Simulation summary

| Formula | Symmetry | Functional | Result | measured |
|---|---|---|---|---|
| LaIrS$_{6}$ | No. 148 | PBEsol | crystal density 5.73 g cm⁻³ | - |
| Mg$_{4}$Zn$_{3}$ | No. 191 | r2SCAN | crystal density 3.80 g cm⁻³; energy above the lowest-energy combination of other phases 33 meV/atom; cohesive energy of the solid 1.68 eV atom⁻¹; electronic density of states at the Fermi level N(E$_{F}$) 0.32 per eV per atom | - |
| YNi$_{2}$Be$_{2}$ | No. 139 | r2SCAN+rVV10 | crystal density 5.65 g cm⁻³; cohesive energy of the solid 4.65 eV atom⁻¹; electronic density of states at the Fermi level N(E$_{F}$) 0.536 per eV per atom | - |
| AcF3 | Pmmn | PBEsol | crystal density 8.78 g cm⁻³ | AcF3 (P-3c1): density 7.88 g/cm³ (printed as specific gravity) |
| SrMgNiH$_{4}$ | No. 198 | r2SCAN+rVV10 | crystal density 3.62 g cm⁻³; energy above the lowest-energy combination of other phases -53 meV/atom; cohesive energy of the solid 3.08 eV atom⁻¹ | - |
| LaYO$_{2}$Te | No. 129 | r2SCAN+rVV10 | crystal density 6.27 g cm⁻³; energy above the lowest-energy combination of other phases 16 meV/atom; cohesive energy of the solid 6.66 eV atom⁻¹ | - |
| InBF4 | P4/nmm | r2SCAN+rVV10 | crystal density 3.82 g cm⁻³; energy above the lowest-energy combination of other phases 22 meV/atom; cohesive energy of the solid 4.80 eV atom⁻¹ | - |
| RbPSe$_{2}$F$_{2}$ | No. 15 | r2SCAN+rVV10 | crystal density 3.39 g cm⁻³; energy above the lowest-energy combination of other phases 112 meV/atom; cohesive energy of the solid 3.54 eV atom⁻¹ | - |